Crystal  Symmetry  System  Functional  Remark  Result
monoclinic TaWCo₂  P2₁/m, no. 11  -  mTASK  -  density of states within about 0.2 eV of the Fermi energy 0.708 states/eV per atom
rhombohedral CaLa₂CoO₆  R-3, no. 148  -  LDA  -  density of states within about 0.2 eV of the Fermi energy 0.603 states/eV per atom; spin polarization ratio near the Fermi energy -99.76 %; largest single-site spin moment (m_max) 0.759 μ_B
orthorhombic Mg₄CuS₅  Immm, no. 71  -  MGGAC  -  density of states within about 0.2 eV of the Fermi energy 0.376 states/eV per atom
rhombohedral La₄Te₃  R-3m, no. 166  -  LDA  -  density of states within about 0.2 eV of the Fermi energy 1.111 states/eV per atom
tetragonal Au₂Ag₃  I4/mmm, no. 139  -  LDA  -  density of states within about 0.2 eV of the Fermi energy 0.273 states/eV per atom; energy relative to the R-3m phase -9.77 meV/atom
orthorhombic TiTaCo₅Pt  Pmm2, no. 25  -  r2SCAN  -  density of states within about 0.2 eV of the Fermi energy 0.662 states/eV per atom; Voigt–Reuss–Hill shear modulus 149.1 GPa; aggregate Young's modulus Y (VRH) 375.0 GPa; Poisson's ratio (Voigt–Reuss–Hill average) 0.258; polycrystalline P-wave velocity 6.076 km/s; polycrystalline transverse sound velocity 3.472 km/s
MnPt2Sb  Fm-3m  -  WC  -  density of states within about 0.2 eV of the Fermi energy 0.549 states/eV per atom; ⟨v_F⟩ 5.668 10⁵ m/s; spin polarization ratio near the Fermi energy -12.93 %; largest single-site spin moment (m_max) 3.918 μ_B
VMnIrRh  Pmmm  +4.5% biaxial strain in the (001) plane  r²SCAN+SOC  doubtful  density of states within about 0.2 eV of the Fermi energy 0.958 states/eV per atom; largest single-site spin moment (m_max) 3.281 μ_B; magnitude of the largest atomic orbital magnetic moment 0.030 μ_B
NbO2  Fmm2  -  r2SCAN  -  density of states within about 0.2 eV of the Fermi energy 0.467 states/eV per atom; ⟨v_F⟩ 2.866 10⁵ m/s
hexagonal TeS  P6₃/mmc, no. 194  -  WC  -  density of states within about 0.2 eV of the Fermi energy 0.585 states/eV per atom; ⟨v_F⟩ 7.771 10⁵ m/s
B20 CrGe  P213  +1.5% uniaxial strain along [111], other dimensions held  N12  -  density of states within about 0.2 eV of the Fermi energy 1.056 states/eV per atom; spin polarization ratio near the Fermi energy 29.01 %; largest single-site spin moment (m_max) 0.804 μ_B
tetragonal Hf₂NbSb  P4/mmm, no. 123  -  r2SCAN  -  density of states within about 0.2 eV of the Fermi energy 0.576 states/eV per atom; ⟨v_F⟩ 4.550 10⁵ m/s
trigonal Ge₂Ga₂S₅  P-3m1, no. 164  -  LDA  -  density of states within about 0.2 eV of the Fermi energy 0.120 states/eV per atom
tetragonal Fe₇Ir  P4/mmm, no. 123  -  PBEsol  -  density of states within about 0.2 eV of the Fermi energy 0.847 states/eV per atom; spin polarization ratio near the Fermi energy 26.86 %; Voigt–Reuss–Hill shear modulus 98.20 GPa; aggregate Young's modulus Y (VRH) 255.3 GPa; c11 365.3 GPa; c12 97.82 GPa
monoclinic Y₂CoMnCSi₂  Cm, no. 8  -  HLE17  -  density of states within about 0.2 eV of the Fermi energy 0.544 states/eV per atom
Zr2CrAg  P4/mmm  -2% biaxial strain in the (001) plane  r2SCAN  -  density of states within about 0.2 eV of the Fermi energy 0.935 states/eV per atom; ⟨v_F⟩ 3.205 10⁵ m/s; average in-plane normal stress (+ tensile, − compressive) -2.475 GPa